Computed values

SmCsS<sub>2</sub>(11-20) surface in R-3m (6.2 Å film) was studied in CHGNet 0.3.0 (machine-learned potential), where its γ<sub>surf</sub> equals 0.4 J/m^2.

Within DFT (r2SCAN), Zn<sub>5</sub>Ir<sub>6</sub>Ge(010) surface in Cmmm (12.7 Å film) is found to have a γ<sub>surf</sub> of 2.0 J/m^2.

Within r2SCAN+D3(BJ), CuSbSe(010) surface in Pnma (4.1 Å film) is found to have a γ<sub>surf</sub> of 0.5 J/m^2.

Within r2SCAN+rVV10+SOC, GaPdMg(100) surface in Pnma (5.8 Å film) (remark: doubtful: it includes the strain energy of another functional's geometry) is found to have a γ<sub>surf</sub> of 1.3 J/m^2.

The (11-20) facet of KAsF<sub>6</sub> (potassium hexafluoroarsenate(V)) in R-3m (3.7 Å film) was studied in DFT (r2SCAN), where its γ<sub>surf</sub> equals 0.1 J/m^2.

melilite-type Y<sub>2</sub>Be<sub>2</sub>SiO<sub>7</sub>(100) surface (7.3 Å film) was studied in hybrid DFT (HSE06), where its γ<sub>surf</sub> equals 1.3 J/m^2.

Al<sub>2</sub>CuNi<sub>3</sub>(100) surface in Cmmm (6.9 Å film) was studied in MACE-MPA-0 (machine-learned potential), where its γ<sub>surf</sub> equals 2.1 J/m^2.

Within AM05, ordered In<sub>0.8</sub>Ga<sub>0.2</sub>P<sub>0.8</sub>As<sub>0.2</sub>(010) surface in Imm2 (6.2 Å film) (remark: doubtful: it includes the strain energy of another functional's geometry) is found to have a γ<sub>surf</sub> of 0.7 J/m^2.

Within PET-OMat-S (machine-learned potential), the (010) surface of Mn6Ga5Al in Cmmm (5.7 Å film) is found to have a γ<sub>surf</sub> of 1.3 J/m^2.

ZnTlLiSe<sub>2</sub>(010) surface in C2/m (4.1 Å film) was studied in DFT-LDA (remark: doubtful: it includes the strain energy of another functional's geometry), where its γ<sub>surf</sub> equals 0.4 J/m^2.

Within HISS, CuNi<sub>2</sub>(001) surface in I4<sub>1</sub>/amd (5.2 Å film) (remark: doubtful: it includes the strain energy of another functional's geometry) is found to have a γ<sub>surf</sub> of 0.6 J/m^2.

Cd<sub>6</sub>S<sub>2</sub>Se<sub>3</sub>Te(10-10) surface in P31m (19.3 Å film) was studied in Stillinger-Weber (force field), where its γ<sub>surf</sub> equals 0.8 J/m^2.

Within r2SCAN+SOC, Hf<sub>3</sub>Si<sub>2</sub>(101) surface in P4/mbm (9.6 Å film) (remark: doubtful: it includes the strain energy of another functional's geometry) is found to have a γ<sub>surf</sub> of 2.5 J/m^2.

The (100) facet of CuTa<sub>2</sub>O<sub>6</sub> (copper(II) tantalate) in Imm2 (8.5 Å film) was studied in hybrid DFT (HSE06), where its γ<sub>surf</sub> equals 1.0 J/m^2.

hexagonal SnTi<sub>3</sub>(0001) surface (9.4 Å film) was studied in DFT (r2SCAN), where its γ<sub>surf</sub> equals 1.7 J/m^2.

Within hybrid DFT (HSE06), AgPdSrAs<sub>2</sub>(100) surface in P4/nmm (6.6 Å film) (remark: doubtful: it includes the strain energy of another functional's geometry) is found to have a γ<sub>surf</sub> of 0.9 J/m^2.

MnYC<sub>2</sub>(11-20) surface in P6<sub>3</sub>/mmc (5.0 Å film) was studied in DFT (PBEsol) (remark: doubtful: the cells may differ in a second way, such as a distortion that only some of them made, so their differences needn't come from the stated change), where its γ<sub>surf</sub> equals 1.9 J/m^2.

The (11-20) surface of SnGeSiO6 in P312 (7.2 Å film) was studied in MACE-MPA-0 (machine-learned potential), where its γ<sub>surf</sub> equals 1.2 J/m^2.

The (110) facet of Li<sub>2</sub>O (dilithium oxide) in P4<sub>2</sub>/mnm (12.1 Å film) was studied in hybrid DFT (HSE06), where its γ<sub>surf</sub> equals 0.7 J/m^2.

BiTi<sub>2</sub>(100) surface in I4/mmm (6.1 Å film) was studied in hybrid DFT (HSE06) (remark: doubtful: it includes the strain energy of another functional's geometry), where its γ<sub>surf</sub> equals 1.4 J/m^2.

Within r2SCAN+rVV10, ordered W<sub>1.5</sub>Mo<sub>0.5</sub>Cr(101) surface in P4/mmm (11.6 Å film) is found to have a γ<sub>surf</sub> of 4.1 J/m^2.

Within DFT (r2SCAN), PtRh<sub>3</sub>Ir<sub>3</sub>(10-11) surface in R-3 (11.2 Å film) is found to have a γ<sub>surf</sub> of 2.7 J/m^2.

PdSrF<sub>6</sub>(11-20) surface in R-3m (3.6 Å film) was studied in hybrid DFT (HSE06), where its γ<sub>surf</sub> equals 0.2 J/m^2.

Within r2SCAN+rVV10, Ni<sub>2</sub>PdSc<sub>3</sub>(110) surface in P4/mmm (6.7 Å film) is found to have a γ<sub>surf</sub> of 1.6 J/m^2.